{"compound": "ZrTiPt2", "space_group": "P-1", "method": "PBEsol", "shear modulus [GPa]": 54, "E [GPa]": 147}
{"compound": "Sb3AsSe5S", "space_group": "P3m1", "method": "r²SCAN+rVV10", "shear modulus [GPa]": 16, "E [GPa]": 43}
{"compound": "Fe2CoAs2P4", "space_group": "P21/c", "method": "r2SCAN", "shear modulus [GPa]": 142, "E [GPa]": 333}
{"compound": "PtTe", "space_group": "P63mc", "method": "r²SCAN+D4", "shear modulus [GPa]": 16, "E [GPa]": 45}
{"compound": "ScRe2B4", "space_group": "Immm", "method": "r2SCAN", "shear modulus [GPa]": 204, "E [GPa]": 494}
{"compound": "Cs2Mg2W3O12", "space_group": "P213", "method": "r²SCAN+U", "shear modulus [GPa]": 30, "E [GPa]": 74}
{"compound": "La2Lu(BO3)3", "space_group": "P21/c", "method": "r2SCAN", "shear modulus [GPa]": 50, "E [GPa]": 130}
{"compound": "CdBe2Te3", "space_group": "Cmc21", "method": "r²SCAN+rVV10", "shear modulus [GPa]": 29, "E [GPa]": 73}
{"compound": "AlC6As", "space_group": "P63mc", "method": "r2SCAN", "shear modulus [GPa]": 5, "E [GPa]": 14}
{"compound": "KBiO2", "space_group": "C2/c", "method": "r2SCAN", "shear modulus [GPa]": 19, "E [GPa]": 49}
{"compound": "Pt6SbS11", "space_group": "P2/m", "method": "r2SCAN", "shear modulus [GPa]": 25, "E [GPa]": 62}
{"compound": "RbCu2VTe4", "space_group": "Ama2", "method": "r2SCAN", "shear modulus [GPa]": 8, "E [GPa]": 21}
{"compound": "Sr2Al2TiGeO6(BO3)2", "space_group": "R-3", "method": "r2SCAN", "shear modulus [GPa]": 55, "E [GPa]": 143}
{"compound": "BaUO4", "space_group": "Pbcm", "method": "r²SCAN+U", "shear modulus [GPa]": 41, "E [GPa]": 109}
{"compound": "Cu3O4", "space_group": "P4/m", "method": "r²SCAN+U", "shear modulus [GPa]": 19, "E [GPa]": 50}
{"compound": "GaRe2Se5", "space_group": "P-1", "method": "r²SCAN+rVV10", "shear modulus [GPa]": 21, "E [GPa]": 55}
{"compound": "TiMoSi4", "space_group": "P4/mmm", "method": "r2SCAN", "shear modulus [GPa]": 139, "E [GPa]": 331}
{"compound": "BaAgCuSiTe4", "space_group": "I-4", "method": "r2SCAN", "shear modulus [GPa]": 11, "E [GPa]": 29}
{"compound": "orthorhombic ZnAs", "method": "r2SCAN", "shear modulus [GPa]": 44, "E [GPa]": 111}
{"compound": "Hf2NbC3", "space_group": "P-3m1", "method": "r2SCAN", "shear modulus [GPa]": 208, "E [GPa]": 496}
{"compound": "K3TaSeS3", "space_group": "R3c", "method": "r²SCAN+rVV10", "shear modulus [GPa]": 8.1, "E [GPa]": 21.3}
{"compound": "Sb4Te5Se", "space_group": "R-3m", "method": "r²SCAN+rVV10", "shear modulus [GPa]": 20, "E [GPa]": 49}
{"compound": "Li2GeSe3", "space_group": "Imm2", "method": "r²SCAN+rVV10", "shear modulus [GPa]": 10, "E [GPa]": 27}
{"compound": "TaNbB4", "space_group": "P6/mmm", "method": "r2SCAN", "shear modulus [GPa]": 212, "E [GPa]": 518}